DFT results

DFT-r2SCAN gives S replacing O next to Ca replacing Hf in monoclinic hafnium dioxide (charge -2, on the O site with 3 Hf at 2.04 to 2.14 Å, atom: Hf with 6 O at 2.06 to 2.22 Å and 1 S at 2.40 Å, 2.4 Å from the defect) a Hf Bader charge q (ground state) of 2.54 e and a change in Hf Bader charge relative to the perfect crystal of -0.11 e.
r2SCAN+rVV10 gives the reaction Mn(NMe2)* + Cl* → Mn vacancy + MnCl(NMe2)(g) at a top Mn atom (originally bonded to 5 Cl) on (10-14) MnCl2 (1.58 nm² cell) (remark: not checked against measurements) an energy to desorb the etch product of 3.12 eV.
HSE06 ΔSCF on r2SCAN+rVV10 geometries predicts that a C atom (in C2H5; bonded to 2 H and C, and to Ga of the surface) of reacted GaEt3 (split into C4H10Ga (on O) and C2H5 (on Ga)) on bare β-Ga2O3(010) (coverage 0.73 per nm²) (remark: not checked against measurements; the surface is metastable, as it has a lower form; other products may be lower) has a C 1s BE shift from C bonded to 2 H, C and Ga in gaseous GaEt3 of -0.12 eV.
rev-vdW-DF2 gives the elementary step CH3CH2CH2CH* → CH3CH2CH2C* + H* on the Al/Cu-terminated θ-CuAl2(101) surface a r(C···H) of the scissile bond in the transition structure of 1.74 angstrom, an absolute value of the transition-state imaginary frequency, frozen slab of 953 cm-1, a net atomic Bader charges summed over the adsorbate in the transition state of -1.53 e and a ZPE correction to the forward barrier of -0.13 eV.
BEEF-vdW on rev-vdW-DF2 geometries gives an ordered monolayer of the carboxylic acid C9H18O2 (R-COOH → RCOO* + H*, R = octyl, H* on a surface anion) on bare α-Al2O3(1-102) (2.74 molecules per nm², 2 per cell) (remark: not checked against measurements) a ΔE_rxn per molecule (vs uncoated surface + gas, negative if favourable) of -3.04 eV.
r2SCAN+rVV10 gives a single manganese adatom at the B-type step edge, with its triangular microfacet, on hafnium (0001) (remark: functionals disagree on its spin; the slab's magnetism may be an artefact) a step attachment energy at the ascending step edge, relative to the terrace (negative if bound to the step) of -0.497 eV.
rev-vdW-DF2//r2SCAN+rVV10 predicts that the reaction Hf(OCH3)* + 3 F* → Hf vacancy + HfF3(OCH3)(g) at a top Hf atom (originally bonded to 6 F) on (-111) HfF4 (1.78 nm² cell) (remark: not checked against measurements) has an energy to desorb the etch product of 2.66 eV.
PBEsol on HSE06 geometries gives an interstitial Li atom next to C replacing O in alpha-quartz silicon dioxide (charge 0, spin 1/2, about C1 symmetry, nucleus: C with 3 Si at 1.83 to 1.86 Å, part of the defect and with the most spin) an A_iso(¹³C) of 51.1 MHz, a ¹³C anisotropic hyperfine parameter b (A∥ = a + 2b) of 65.2 MHz and a N↑ − N↓ in the atom's Voronoi cell of 0.773 electrons.